r²SCAN run on VCu5Zn4 (P4/mmm) finished: convex hull distance ΔE_hull = 32 meV atom⁻¹
r2SCAN+rVV10 run on KNaBiCl6 (P312) finished: convex hull distance ΔE_hull = 84 meV atom⁻¹, atomisation energy per atom = 2.89 eV per atom, mass per unit volume = 2.93 g/cc, energy of formation including the spin-orbit interaction = -1.458 eV per atom
r²SCAN run on Ca2BiZrO6 (No. 146) finished: convex hull distance ΔE_hull = 67 meV atom⁻¹, atomisation energy per atom = 5.66 eV per atom, energy of formation including the spin-orbit interaction = -2.690 eV per atom
r²SCAN run on TaMnFe (Imma) finished: convex hull distance ΔE_hull = 30 meV atom⁻¹
r2SCAN+U run on Na3Co2PdO6 (No. 5) finished: convex hull distance ΔE_hull = 23 meV atom⁻¹, mass per unit volume = 5.23 g/cc
r2SCAN+rVV10 run on Li3NpPu2Te6 (No. 12) finished: convex hull distance ΔE_hull = 7 meV atom⁻¹
r²SCAN run on In4Sn5 (No. 12) finished: convex hull distance ΔE_hull = 70 meV atom⁻¹
r²SCAN run on Y4Cu3Al (No. 25) finished: convex hull distance ΔE_hull = 42 meV atom⁻¹, atomisation energy per atom = 4.23 eV per atom, Fermi-level density of states = 0.78 per eV per atom, bare electronic specific heat coefficient γ = 14.80 mJ/(mol K²)
r2SCAN+rVV10 run on Fe(SO4)2 (P-1) finished: convex hull distance ΔE_hull = 79 meV atom⁻¹, atomisation energy per atom = 4.41 eV per atom, mass per unit volume = 3.13 g/cc
r²SCAN run on Cs2LiMn(CN)6 (C2/m) finished: convex hull distance ΔE_hull = 161 meV atom⁻¹, atomisation energy per atom = 5.25 eV per atom, mass per unit volume = 2.71 g/cc
r²SCAN run on Cs3NiH5 (P4/mbm) finished: convex hull distance ΔE_hull = 13 meV atom⁻¹
r²SCAN run on Na4MnNp3N8 (No. 2) finished: convex hull distance ΔE_hull = 40 meV atom⁻¹
r²SCAN run on La3BCCl3 (P-1) finished: convex hull distance ΔE_hull = 0.0 meV atom⁻¹, atomisation energy per atom = 5.42 eV per atom, Fermi-level density of states = 0.19 per eV per atom, bare electronic specific heat coefficient γ = 3.60 mJ/(mol K²), mass per unit volume = 5.07 g/cc
r²SCAN run on In5Bi (No. 65) finished: convex hull distance ΔE_hull = 72 meV atom⁻¹
r²SCAN run on MgPtIn4 (No. 63) finished: convex hull distance ΔE_hull = 38 meV atom⁻¹
r2SCAN+rVV10 run on Cs2Pd2NpTe4 (No. 12) finished: convex hull distance ΔE_hull = 76 meV atom⁻¹